DFT results

PBEsol predicts that strontium platinum zinc nitride (Sr2PtZnN) (P4/mmm, No. 123) has a lowest optical phonon frequency at Γ (imaginary shown as negative) of 44.93 cm^-1, a phonon contribution to the basal-plane electrical resistivity at room temperature of 28.44 μΩ-cm, a phonon resistivity ρph parallel to c at room temperature of 8.207 μΩ-cm, an electron-phonon coupling parameter of 0.398 and an electronic mean free path ℓ at room temperature of 7.761 nm.
SevenNet-0 (machine-learned potential) gives beta-MoGe2 (uniaxially strained by +1.6% along [001], zero transverse strain) a lowest optical phonon frequency at Γ (imaginary shown as negative) of 18.16 cm^-1.
r2SCAN gives ZrIrZnIn (F-43m) a lowest optical phonon frequency at Γ (imaginary shown as negative) of 98.20 cm^-1.
PET-OMAD-S (machine-learned potential) gives Cu3AsSe4 (I-42m, No. 121) (-0.8% uniaxial strain parallel to [001]) a lowest optical phonon frequency at Γ (imaginary shown as negative) of 56.85 cm^-1.